Calculated properties

[r2SCAN] LaPtNbO6 (P2_1/m): ρ_calc = 7.48 g/cm^3, E_coh = 6.12 eV per atom
[r2SCAN+rVV10] HfTe2 (Fd-3m): rigidity modulus = 22 GPa, Young's modulus = 55 GPa
[r2SCAN] BaCoO2(112) surface (C2) (remark: may be polar): specific surface energy = 0.72 J/m2
[r2SCAN] Sr2In3N2 (P2_1/m): calculated band gap = 0.00 eV
[r2SCAN] Cu2Mn3Se4 (Pna2_1): ρ_calc = 5.52 g/cm^3, E_hull (compound itself excluded from the hull) = 57 meV per atom, E_coh = 3.69 eV per atom
[r2SCAN] Ti4MoNi3 (Cmcm): formation energy per atom = -0.30 eV per atom
[r2SCAN+U] NiFe2O4 (C2/m): rigidity modulus = 79 GPa, Young's modulus = 208 GPa; vs experiment: NiFe2O4 (Fd-3m): shear modulus 73.4 GPa (polycrystal, 298 K), Young's modulus 180 GPa
[r2SCAN] Ti2VGa (Cmcm): net magnetic moment μ = 0.46 μB per atom